DFT results

compound, symmetry, case, theory, remark, result
tetragonal Au5In, P4/mmm, -, r2SCAN, -, density of states within about 0.4 eV of the Fermi level 0.319 states/eV per atom
CrIrPt2, P4/mmm, "Ga substituting for Pt, 1 in 16", PBEsol, -, density of states within about 0.4 eV of the Fermi level 0.945 states/eV per atom; spin polarisation near the Fermi level 54.17 %; net spin moment of the cell 18.19 μB; largest spin moment on one atom 2.463 μB
tetragonal Cu2Te2O5Cl2, P-4, "F-on-Cl substitution, 1-in-8 replacement", r²SCAN+D4, not the ground state, net spin moment of the cell 8 μB; largest spin moment on one atom 0.706 μB
monoclinic CaPb2SnS4, P2/m, -, HSE06, -, formation energy -0.9 eV/atom
tetragonal NbAu2Ag, P4/mmm, "(110)-oriented surface, thickness t = 6.1 Å", PET-OMat-S (machine-learned potential), -, surface energy 1.3 J/m2
tetragonal Ti6C2O, P42/mnm, -, r²SCAN+D3(BJ)-ATM, -, density of states within about 0.4 eV of the Fermi level 0.519 states/eV per atom
hexagonal ZrSeTe, P63mc, "nanosheet, 2L", r²SCAN+D3(BJ), -, cleavage energy 0.3 J/m2
tetragonal La2Cu4Zn3In, P-4m2, "neutral missing Cu atom (site 3 of 3), supercell size: 30 atoms", BEEF-vdW, -, density of states within about 0.4 eV of the Fermi level 0.696 states/eV per atom
rhombohedral Co2CuAl2, R-3m, -, PBEsol+DMFT, -, largest lasting moment of a d shell in the paramagnet 0.494 μB; largest instantaneous moment of a d shell 1.486 μB
hexagonal Ta2RuFe3, P63/mmc, "neutral missing Fe atom, relative to the pure elements, supercell of 36 atoms", r²SCAN+rVV10, doubtful: it includes the strain energy of another functional's geometry, formation energy 2.1 eV
orthorhombic ordered In0.25Al0.75As, I212121, "neutral Li interstitial defect, relative to the pure elements, supercell of 32 atoms", MACE-MPA-0 (machine-learned potential), -, formation energy -0.4 eV
cubic Cs2RbScAt6, Fm-3m, "neutral interstitial Sc, supercell size: 30 atoms", r2SCAN, doubtful, largest spin moment on one atom 0.893 μB
rhombohedral Ti3Ta2Al2C3, R3m, "neutral missing Ti atom (site 2 of 3), supercell size: 40 atoms", PBEsol, -, density of states within about 0.4 eV of the Fermi level 0.368 states/eV per atom
monoclinic ordered Si0.5Ge0.5, Cm, "Mn-on-Si substitution (next to 3 Ge and 1 Si), 1-in-18 replacement", HSE06, "doubtful: the k-mesh, or the interpolation on it, may be too coarse", net spin moment of the cell 1 μB; largest spin moment on one atom 3.709 μB
orthorhombic ZrNb2VN4, Imm2, -, PBEsol, -, bulk modulus 312 GPa
orthorhombic InTeS, Cmcm, -, PBEsol, -, density of states within about 0.4 eV of the Fermi level 0.215 states/eV per atom
hexagonal ZrNiGe, P63mc, "(11-20)-oriented surface, thickness t = 6.1 Å", HSE06, doubtful: it includes the strain energy of another functional's geometry, surface energy 2.3 J/m2
rhombohedral Y5Sc3As8, R-3m, "neutral Sc antisite on the Y site (site 2 of 3), supercell size: 32 atoms", LDA, -, calculated gap between filled and empty levels 0.000 eV
hexagonal LaNi6Si4, P-6m2, "In-on-Si substitution (9-fold site), 1-in-12 replacement", LDA, -, density of states within about 0.4 eV of the Fermi level 0.566 states/eV per atom
tetragonal Zr8Au, I4/mmm, "(101)-oriented surface, thickness t = 11.6 Å", mBEEF, -, density of states within about 0.2 eV of the Fermi level 1.277 states/eV per atom
AgCuHgGeS4, I-4, "Zn substituting for Cu, 1 in 4", HSE06, doubtful: it includes the strain energy of another functional's geometry, substitution energy 0.2 eV
Cr3Si-type Nb3Pt, -, "Be-on-Pt substitution, 1-in-8 replacement", PET-OMat-S (machine-learned potential), -, substitution energy 2.2 eV
hexagonal Zr3Ir2PdAl3, P-62m, -, HISS, -, density of states within about 0.2 eV of the Fermi level 0.314 states/eV per atom
cubic TiWMn4, F-43m, -, HISS, -, density of states within about 0.4 eV of the Fermi level 0.673 states/eV per atom